{"compound": "[Sn(C6H4O2)(OH)2]2- (solvent: water)", "system": "distorted seesaw, singlet, ligand bound by 2 phenolic O; ligand, in any protonation state: catecholate", "method": "B3LYP-D4/C-PCM with no outer waters", "shortest bond length from Sn to the ligand's phenolic O [Å]": 2.181, "longest bond length from Sn to the ligand's phenolic O [Å]": 2.423, "shortest Sn–OH bond length [Å]": 2.143, "maximum Sn–OH bond distance [Å]": 2.230}